Computed values

r2SCAN meta-GGA gives NbRb3O8 (I-42m) a total (electronic + ionic) dielectric constant of 8.2.